DFT results

compound & symmetry & case & method & theoretical largest gap near E$_{F}$ [eV] & theoretical gap between the highest occupied and lowest unoccupied levels [eV] \\
\hline
CsKCl$_{2}$F$_{2}$ & I4mm & neutral antisite K on the Cs sublattice (KCs), supercell of 30 atoms & HSE06 & 4.479 & 4.479 \\